Calculated properties

At the r2SCAN+rVV10 level, NaCd2GaTe4 (I-42m) shows a formation energy of -0.58 eV/atom.